Simulation summary

## gas-phase dissociation BCl2(hmds) → BCl(hmds) + Cl, hmds: bis(trimethylsilyl)amido
ωB97M-V//ωB97X-D3(BJ) results
remark: not checked against measurements
D_0: 5.06 eV

## AlN(0001) carrying three F atoms per four outermost-layer Al atoms, etch step *AlF + HF(g) → *AlF-F + H (on 1 N) (HF splitting its H-F bond), at a site with one Al that starts bonded to F at 1.67, N at 1.91, N at 1.93 and N at 1.93 Å, 1.00 nm² cell
HSE06-D3(BJ)//r2SCAN+rVV10 results
remark: one edge is a state of the slab's back; the polar slab has an unscreened field
calculated HOMO–LUMO gap of the thin slab before the step, including surface states: 3.95 eV
E_HOMO − E_vac of the slab before reaction: -9.03 eV
lowest unoccupied level of the slab relative to the vacuum level before reaction: -5.08 eV
calculated electronic gap of the thin slab model with surface-bound products, counting surface states: 3.95 eV

## interstitial O near the interface of SiO₂ with the ±c faces of 4H-SiC, 4.6 Å from interface 1 into the 4H-SiC, Si-face (0001) 4H-SiC in contact with SiO₂, 1×C + 1×Si bonds for Q = 0, 3×Si bonds for Q = -2
HSE06 results
remark: one site in one model; a charge may be bound only by the small cell; this method missed its lab check
Hubbard U of the defect level, U_eff, with q = -1 as the middle charge state: -1.11 eV

## bare r-SnO₂(110) (rutile phase), surface O atom (bonded to H and 2 Sn; level with the adsorbate-free surface's top heavy atom) beside reacted acetylacetone (enol) (split into C5H7O2 (on Sn) and H (on O)), adsorbed at an areal density of 0.78/nm²
PBEsol ΔSCF on r2SCAN+rVV10 geometries results
remark: its lab check passed, but had no case like this; other products may be lower
binding energy Eb of the oxygen 1s level with respect to the vacuum level of the surface without adsorbates (calibrated to one measured line): 538.36 eV
XPS chemical shift of O 1s from the substrate component: 1.53 eV

## amorphous Ga-Zn-O with Ga:Zn = 2:1, O atom (bonded to 1 Ga and 2 Zn; to 2 Ga and 2 Zn without the defect; 2.45 Å from the defect) at an O vacancy (charge 0; the missing O was bonded to 2 Ga and 2 Zn; nearest metals Zn at 1.6 Å, Zn at 1.6 Å, Ga at 1.9 Å, Ga at 2.5 Å and Ga at 3.5 Å)
r2SCAN results
remark: not checked against measurements; a learned potential made the glass; with the core hole its sign may differ
ΔEB(O 1s, initial state) with respect to the pristine-film O average: 0.07 eV
defect-induced initial-state shift in the O 1s binding energy of the same atom: 0.01 eV

## bare Ru(0001) surface, surface Ru atom (bonded to 9 Ru, and to N of the adsorbate; 0.1 Å above the adsorbate-free surface's top heavy atom; one of 4 alike) beside intact adsorbed W(NtBu)2(NMe2)2, adsorbed at an areal density of 0.63/nm²
RPBE ΔSCF on r2SCAN+rVV10 geometries results
remark: its lab check passed, but had no case like this; partly dissociated, with a bond stretched by over 18%; at best metastable, as a reacted form is lower
Ru 3d5/2 binding energy (referenced to the Fermi level, calibrated to one measured line): 279.78 eV
XPS chemical shift of Ru 3d5/2 from the substrate component: -0.21 eV

## wurtzite gallium nitride (P6₃mc), Al_Ga–Mn_Ga complex, charge +1, spin 3/2, about C1 symmetry, nucleus: N with 1 Mn at 1.88 Å and 3 Ga at 2.00 to 2.01 Å, 1.88 Å from the atom with the most spin
HSE06 results
site-projected net spin of p character (PAW sphere): -0.091 electrons

## gas-phase dissociative electron attachment e⁻ + LaCl2(OtBu) → LaCl2 + OtBu⁻
B2GP-PLYP-D3(BJ)//ωB97X-D3(BJ) results
remark: not checked against measurements
Eth (thermochemical, 0 K): 3.29 eV

## zincblende indium phosphide (F4̄3m), C_P–C_P complex, charge +2, Cs symmetry, atom: the other of the defect's two C, with 1 C and 1 In as neighbours
r2SCAN results
Einstein wavenumber ν̃_E in the stiffest direction with the remaining atoms held fixed: 1342 cm⁻¹
ν̃_E (intermediate-stiffness axis, all other atoms fixed): 231 cm⁻¹
ν̃_E (softest axis, all other atoms fixed): 197 cm⁻¹

## the reaction Cu(CF2C(O)CHC(CF3)O)(cod)* → Cu(CF2C(O)CHC(CF3)O)* + cod* on Al/Cu-terminated η2-CuAl(001) (axes b < c < a), cod: 1,5-cyclooctadiene
harmonic transition-state theory on RPBE//rev-vdW-DF2 results
remark: only an estimate, as no saddle converged
200 °C forward rate constant, log10(k/s⁻¹): 3.3
300 °C forward rate constant, log10(k/s⁻¹): 5.0
400 °C forward rate constant, log10(k/s⁻¹): 6.2
base-10 logarithm of the per-site reverse rate constant in s⁻¹ at 300 °C and unit coverages: -1.2

## amorphous In-Ga-O with In:Ga = 1:5, O atom (of a hydroxyl; neighbours Ga at 1.93 Å (which has 4 O), In at 2.16 Å (6 O); H at 0.979 Å; 0.98 Å from the defect) at interstitial H (charge -1; as a hydroxyl; nearest metals In at 2.5 Å, Ga at 2.6 Å, Ga at 2.6 Å, In at 3.0 Å and Ga at 3.2 Å)
LAK on r2SCAN geometries results
remark: such values missed their lab check; a learned potential made the glass; metals trap two of the electrons, and in HSE06 such forms are almost never as stable as charge +1
¹⁷O quadrupolar coupling constant C_Q: 6.31 MHz
asymmetry ηQ of the quadrupole coupling tensor: 0.76

## aqueous [TaO(C3H2O4)(OH)3]²⁻, distorted octahedral, singlet, ligand bound by 2 carboxyl O; ligand, in any protonation state: malonate
B3LYP-D4/C-PCM with no outer waters results
distance from the most positive H to its bonded O atom: 0.968 Å
zero-point energy: 248.1 kJ/mol
coordination number of the Ta center: 6

## β-Si₃N₄(0001) with surface densities of 6.0 NH₂/nm² and 6.0 NH/nm², etch step (*N)2SiF2 + HF(g) + HF(g) → (*N)SiF3 + *NH + HF(g) (HF breaking the Si-N back bond, with a second HF as the proton's relay; once the site has reacted with 1 HF; the site also has a dative bond to *NH2), periodic surface cell, 1.50 nm² in area
HSE06-D3(BJ)//r2SCAN+rVV10 results
remark: not checked against measurements; other bonds change too
reaction energy ΔE = E(separated products) − E(separated reactants), best site found: -1.41 eV

## wurtzite beryllium oxide, F_O–V_O complex, lowest-energy structure on the migration pathway
r2SCAN results
remark: a rival form or path lies close; not checked against measurements
relaxation volume for q = +1, EF at the VBM: 0.2 Å3
relaxation volume of the defect with charge +1, electron chemical potential at the CBM: 8.1 Å3

## gas-phase protolysis TiCp(OH)Cl2 + H2O → TiCp(OH)2Cl + HCl
transition-state theory with Eckart tunneling on ωB97M-V//ωB97X-D3(BJ) results
remark: this method missed its lab check on rates
log₁₀ reaction probability per collision (100 °C, high-pressure limit): -9.7
log₁₀ reaction probability per collision (200 °C, high-pressure limit): -8.8
log₁₀ reaction probability per collision (300 °C, high-pressure limit): -8.2
log₁₀ reaction probability per collision (400 °C, high-pressure limit): -7.8

## an O vacancy with added F near the interface of SiO2 on relaxed Si0.5Ge0.5(001), 0.0 Å into the amorphous SiO2 from interface 1
HSE06 results
remark: one site in one model; shallow levels aren't counted; its depth differs with its charge
stable charge state q at EF = EV (Si₀.₅Ge₀.₅): 1 e
q (EF at Si₀.₅Ge₀.₅ CBM): -1 e

## beta-gallium(III) oxide, Cl_O–Fe_Ga complex, most favourable atomic arrangement for each defect charge
DD-r2SCAN results
remark: not checked against measurements
(+/0) donor level above the valence band: 3.86 eV
pressure coefficient of ε(+1/0) − EV: 15 meV/GPa
d(EC − ET)/dp, +1/0 level: 30 meV/GPa

## bare, unpassivated (001) surface of the C54 polymorph of TiSi₂, I atom (bonded to Ti, and to Ti of the surface; one of 4 alike) of intact adsorbed TiI4, adsorbed at an areal density of 0.64/nm²
PBEsol ΔSCF on r2SCAN+rVV10 geometries results
remark: its lab check passed, but had no case like this; the thin slab distorts; the surface is metastable, as it has a lower form; partly dissociated, with a bond stretched by over 18%
I 3d5/2 binding energy (referenced to the Fermi level, calibrated to one measured line): 619.65 eV

## BN (F-43m), O on N's site next to S on N's site, charge +1, spin 1/2, about Cs symmetry, nucleus: N with 4 B at 1.55 to 1.57 Å, 3.68 Å from the atom with the most spin, mean of 2 alike
HSE06 results
remark: this charge is never the stable one
isotropic ¹⁴N hfcc: 9.39 MHz
¹⁴N anisotropic hyperfine constant b (A∥ = a + 2b): 0.39 MHz
CQ(¹⁴N): -0.18 MHz
asymmetry of the EFG tensor: 0.22
Voronoi spin population of the atom: 0.009 electrons
spin-up minus spin-down s occupation in the atom's PAW sphere: 0.003 electrons

## Mo-doped Zn₂SnO₄ (P₄₁₂₂), 12.5% Mo_Zn, 3.1×10²¹ cm⁻³, periodic neutral impurity centers, 6 O in the first coordination shell, pristine r2SCAN lattice vectors, non-SOC calculation
r2SCAN results
remark: the same calculation in HSE06 missed its lab check
rigid-band blue shift of the absorption edge of the undoped host at the same electron density: 1.912 eV
m*e,opt of the undoped host in the RBA at matched carrier density: 0.591 mₑ
unscreened free-carrier plasma energy from rigid filling of the undoped host's conduction bands to the same electron concentration: 2.68 eV

## reaction NH* + O* → OH* + N* on Al-terminated D023-ZrAl3(110)
r2SCAN+rVV10//rev-vdW-DF2 results
remark: not checked against measurements
energy change of the surface reaction, each species adsorbed on its own: 0.69 eV

## the reaction AlH(CH3)2* → AlH(CH3)* + CH3* on Al-terminated θ-CuAl2(001) precovered with 9.6 Cl per nm², 1.46 nm² cell
r2SCAN+rVV10//rev-vdW-DF2 results
remark: the same calculation in rev-vdW-DF2 missed its lab check on clean surfaces' barriers; the surface itself rearranges; the layer rearranges into a higher form than its reference, and a lower one may exist; the layer has a lower arrangement that the search missed; the barrier may be too high, as the path starts above the reactants' lowest state; may include a further rebuilding of the surface
transition-state energy relative to the adsorbed reactant: 1.28 eV

## cubic yttria, Sᵢ migration, path: the lowest for long-range travel, charge +2
HSE06 results
remark: not checked against measurements
lowest principal value of the migration dipole tensor, P_saddle − ⟨P_ground⟩ with the ground state averaged over its orientations (positive when it dilates the lattice): -11.6 eV
middle principal value of the elastic dipole difference between the transition state and the orientational average of the ground state, positive for expansion: -2.1 eV
largest eigenvalue of ΔPij = Pij(saddle) − ⟨Pij(ground state)⟩ averaged over orientations (positive for lattice expansion): 10.9 eV

## tungstenite (tungsten disulfide) (P6₃/mmc), C_S–Mo_W complex, polytype 2H, measured unit-cell dimensions, charge q = 0
r2SCAN results
mean Bader charge on 2 S atoms at 3.9 Å from the defect centre: -0.70 e
mean Bader charge on 2 W atoms at 4.0 Å from the defect centre: 1.39 e
mean Bader charge on 2 S atoms at 4.1 Å from the defect centre: -0.69 e

## bare RuO2(110), etch step CH3F(g) → CH3 (on 1 Ru) + F (on 1 Ru) (CH3F breaking its C-F bond), 1.18 nm² cell
r2SCAN+rVV10 results
remark: r2SCAN+rVV10's magnetism here may be an artefact
r(F-C) at the TS, bond broken: 2.20 Å
lower bound for the TS imaginary mode (magnitude): 262 cm⁻¹

## O vacancy with added H and F near the interface of orthorhombic Hf0.5Zr0.5O2(100) on amorphous SiO2, at a depth of 0.7 Å in orthorhombic Hf₀.₅Zr₀.₅O₂, measured from interface 1
r2SCAN results
remark: one site in one model; not checked against measurements
ΔEb (positive if bound) vs. free H and F atoms, charge +1 in both initial and final states: 7.49 eV
binding energy (positive if bound) relative to a free H atom and a free F atom (Fermi level at the CBM of orthorhombic Hf0.5Zr0.5O2): 9.40 eV

## ordered Hf₀.₅Zr₀.₅O₂ (Pc), Sr_Hf, total magnetic moment 1 μB for q = -1 and 0 μB for q = -2
r2SCAN results
remark: one charge is never the lowest (negative U); such energies were too low in their lab check
vertical emission energy for radiative electron capture at charge state -1: 2.70 eV

## amorphous InGaZnO_x (In/Ga/Zn molar ratio 1/4/1), O atom (bonded to 3 Ga and 1 Zn; 2.88 Å from the defect) at interstitial H (charge -1; as H on metal; nearest metals Ga at 1.6 Å, Ga at 2.1 Å, In at 3.1 Å, Ga at 3.3 Å and Ga at 3.4 Å)
r2SCAN results
remark: such values missed their lab check; a learned potential made the glass; usually not the lowest form at this charge; includes a lasting rearrangement of the glass
¹⁷O quadrupolar coupling constant C_Q: 2.86 MHz
asymmetry ηQ of the quadrupole coupling tensor: 0.16

## (2×1) Ge(100) with I on every dimer atom, one each, etch step (*Ge)2(*GeI)GeI + I(g) → (*Ge)2GeI2 + *GeI• (I• breaking the Ge-Ge dimer bond), periodic surface cell, 1.28 nm² in area
rev-vdW-DF2//r2SCAN+rVV10 results
remark: r2SCAN+rVV10 missed its lab check on barriers; a barrierless path may exist; its electronic state is in doubt; semilocal DFT tends to lower or remove radicals' barriers; the product isn't quite the equation's
reverse barrier from an intermediate: 0.39 eV

## hydroxylated monoclinic ZrO2(-111), with 4.5 bridging OH per nm², surface Zr atom (bonded to 6 O, and to O of the adsorbate; 1.2 Å below the adsorbate-free surface's top heavy atom) beside the adsorbed product of the step (O)2Zr(NEtMe)2* + H2O → (O)2Zr(NEtMe)(OH)* + HNEtMe (earlier: Zr(NEtMe)4 binds at O-H and loses NEtMe as HNEtMe, then the grafted group loses NEtMe as HNEtMe to another O-H), coverage 0.75 per nm²
r2SCAN on r2SCAN+rVV10 geometries results
remark: the product may have lower forms
ground-state QTAIM charge of Zr: 2.69 e
Bader charge on core-ionised Zr, counting the hole's positive charge: 2.73 e

## clean GaAs (110), reaction Si2H6(g) → SiH3* + SiH3* (dissociative adsorption; SiH3 goes to the Ga atom and SiH3 to the As atom) at two top atoms that face each other across a trough (bare Ga and bare As), slab model with a 1.35 nm² lateral cell
RPBE//r2SCAN+rVV10 results
remark: not checked against measurements
ΔE_ads before reaction (negative if bound): 0.27 eV
reaction energy relative to the separated reactants: 0.50 eV

## regular Al-O bond near the interface of Al₂SiO₅ on GaN(0001), 1.4 Å into the amorphous Al2SiO5 from interface 1, the Ga face, (0001), of GaN against Al2SiO5, total charge 0, reaction: among the atoms of Al-O + HF, a step that breaks O-H, O-Al, O-Al, Al-F, Al-O and Al-F and forms O-H, Al-O, Al-F and Al-O
r2SCAN+rVV10 results
remark: one path at one site in one model; an end point may not be fully relaxed; the path dips below its end; not checked against measurements
energy of the final state relative to the initial state: 0.34 eV